trigonal MgScCu2Ga2(11-20) in P-3m1, no. 164, film thickness 8.5 Å; r²SCAN; mean density of states in a window of roughly ±0.2 eV centred on EF: 0.469 states/eV per atom
monoclinic Cd4SnS3Te2 in Cm, no. 8, neutral V_Cd (site 2 of 4), 30-site supercell, all Δμ = 0 relative to the elemental phases; r²SCAN; defect formation enthalpy ΔHf: 1.02 eV
triclinic ScInN2 in P1, no. 1, neutral Cu_i, calculated in a cell of 24 atoms; TPSS; calculated largest energy gap near the Fermi level: 1.367 eV; calculated electronic gap between occupied and empty levels: 0.000 eV
tetragonal Co2Cu5 in I4/mmm, no. 139; PBEsol; minimum optical phonon frequency ω_min at the Γ point (imaginary modes negative): 83.86 cm^-1
Ti3Al in P63/mmc, Mo substituting for Ti, 1 in 18; HSE06; calculated electronic gap between occupied and empty levels: 0.000 eV
TiClI2 in Ama2, neutral Cl vacancy, 32-atom cell; HISS; total magnetization of the cell: 9 μB; largest local spin magnetic moment μ_spin: 1.207 μB
trigonal Ba3Zr2TaO9 in P-3m1, no. 164; r²SCAN; lattice parameter a: 5.894 angstrom; cell parameter along the c axis: 7.219 angstrom
trigonal GeC in P3m1, no. 156, P_C (site 4 of 5), 1-in-15 replacement; LDA (remark: doubtful: it includes the strain energy of another functional's geometry); substitutional energy: 1.60 eV
cubic PdAu7 in Fm-3m, no. 225; MACE-MPA-0 (machine-learned potential); compression modulus: 140 GPa
tetragonal VSiSb in P4/nmm, no. 129, neutral Vac_V, calculated in a cell of 24 atoms; PBEsol+DMFT; largest persistent d-electron local moment in the paramagnet: 0.156 μB; largest instantaneous d-shell magnetic moment: 1.861 μB
rhombohedral Ru2Rh2Co3(11-20) in R3m, no. 160, film thickness 3.9 Å; PBEsol; WF: 4.45 eV
orthorhombic HfNbAg2Ge4 in Imma, no. 74; r²SCAN; mean density of states in a window of roughly ±0.4 eV centred on EF: 0.230 states/eV per atom; formation energy referenced to the P4/nmm phases of HfAgGe2 and NbAgGe2: -6.434 meV atom⁻¹
monoclinic Pb4SnS4Se in C2/m, no. 12, neutral V_S (next to 6 Pb), 30-site supercell, all Δμ = 0 relative to the elemental phases; r²SCAN+rVV10; defect formation enthalpy ΔHf: 2.58 eV
YHfPt4Ga2 in P-6m2, (11-20) surface, 6.4 Å film; HISS; calculated VBM–CBM gap: 0.00 eV
Y2Pd3AuZn10 in Cm; PET-MAD-S 1.6 (machine-learned potential); formation enthalpy: -0.44 eV atom⁻¹
tetragonal Nb2MoGa2 in P4/mbm, no. 127; r²SCAN; mean density of states in a window of roughly ±0.4 eV centred on EF: 0.403 states/eV per atom
tetragonal Cs2NbClI5 in I4mm, no. 107, neutral V_I (site 2 of 2), 36-site supercell, all Δμ = 0 relative to the elemental phases; r²SCAN+SOC (remark: doubtful: it includes the strain energy of another functional's geometry); defect formation enthalpy ΔHf: 1.84 eV
Hf3MoC2Si2 in P3m1, neutral Hf vacancy (site 3 of 3), 32-atom cell; r²SCAN; mean density of states in a window of roughly ±0.4 eV centred on EF: 0.377 states/eV per atom
rhombohedral MgTiN2(10-10) in R-3m, no. 166, film thickness 4.3 Å; r²SCAN; surface energy: 2.97 J/m^2
trigonal RhCoCu2Al6 in P3m1, no. 156, neutral Co_Al (next to 6 Al, 4 Cu and 1 Rh), calculated in a cell of 30 atoms; HSE06 (remark: doubtful: the cells may be in different spin or electronic states, so their differences needn't come from the stated change); mean density of states in a window of roughly ±0.4 eV centred on EF: 0.262 states/eV per atom
orthorhombic SrAu2Ge2 in Fmmm, no. 69; PBEsol; lattice parameter a: 6.390 angstrom; lattice constant b: 6.379 angstrom; cell parameter along the c axis: 10.35 angstrom; crystallographic density Dx: 9.865 g/cm3; avg. NN distance rNN: 2.737 angstrom; mean nearest-neighbour (NN) distance of strontium for a coordination number of 16: 3.432 angstrom; vs measured: SrAu2Ge2 (ThCr2Si2 type, I4/mmm): density 9.89 g/cm³ (X-ray density, X-ray diffraction)
trigonal Cr2InCl6(11-20) in P-31m, no. 162, film thickness 9.3 Å; r²SCAN; surface energy: 0.14 J/m^2
Rb4SSe in R-3m; r²SCAN; volume per atom: 41.2 Å3/atom
Sb2Te5, neutral Sb_Te (4-fold site) in a sheet, calculated in a cell of 35 atoms; PBEsol; conduction band minimum below the vacuum level: 4.99 eV
orthorhombic Cs2RbMnO4(100) in Imm2, no. 44, film thickness 12.5 Å; r²SCAN; ionization potential (IP): 3.17 eV
orthorhombic SrRu2Ge2 in Fddd, no. 70; rMS-RPBEl; mean density of states in a window of roughly ±0.2 eV centred on EF: 0.257 states/eV per atom
KCuS in P63/mmc, Ba substituting for K, 1 in 8; LDA (remark: doubtful); total magnetization of the cell: 0.000 μB; largest local spin magnetic moment μ_spin: 0.000 μB
Ru3PtGeSi3, (110) film, ~11 Å thick; r²SCAN; mean density of states in a window of roughly ±0.2 eV centred on EF: 0.304 states/eV per atom
monoclinic K2CdGeSe3S in Cm, no. 8; HSE06; electron effective mass: 0.50 m_e
tetragonal Ge4SiC in I-4m2, no. 119, Al_Ge (next to 2 C and 2 Ge), 1-in-20 replacement; PBEsol; substitutional energy: -0.64 eV
orthorhombic YSc2N3 in Cmcm, no. 63, P_N (next to 2 Sc and 3 Y), 1-in-18 replacement; RS-DDH; calculated largest energy gap near the Fermi level: 1.924 eV; calculated electronic gap between occupied and empty levels: 1.924 eV
double perovskite Sr2CoWO6(100) in I4/m, no. 87, film thickness 11.0 Å; LDA (remark: not the ground state; doubtful: it includes the strain energy of another functional's geometry); surface energy: 1.58 J/m^2